Computed values

L12 Pt3Ga (Pm-3m) | GGA-PBE | mass density: 17.75 g/cc | energy above the lowest-energy combination of other phases: 15 meV/atom | cohesive energy of the solid: 5.24 eV per atom | DOS at EF: 0.74 per eV per atom
Lu3SbS6 (R3) | r2SCAN+rVV10 | mass density: 5.85 g/cc | energy above the lowest-energy combination of other phases: 50 meV/atom | cohesive energy of the solid: 5.28 eV per atom
Si: the Si(001) surface with 3 Al and 1 O added, structure 3eed07 | Our DFT code (PBEsol) | energy relative to the initial configuration: -0.60 eV
NpRh2Si2 (I4/mmm) | r²SCAN | formation energy: -1.0 eV per atom
YAgTe2 (Pnma), H_i defect | the study of a defect (r2SCAN, against HSE06's band edges) | formation energy of the defect with the Fermi level at mid-gap, under growth conditions that favour it: 1.72 eV | H⁺ interstitial formation energy at the top of the valence band (chemical potential from H2 gas): 1.05 eV
Ho2Pt (Pnma) | r²SCAN | average volume per atom: 24 Å³ per atom
Au3In on Ag(111) at a strain of −1.5%, a temperature of 250 °C and a pressure of 1 Pa | RPBE (remark: counted from water less hydrogen) | ΔE_O: 2.11 eV
3-fold VO beside the dopant in Ti-doped polar HfO2 with Δμ(O) = −4.5 eV | VASP (HSE06 single points, Freysoldt) (remark: Fermi level 2 eV below the conduction edge) | formation energy: 1.84 eV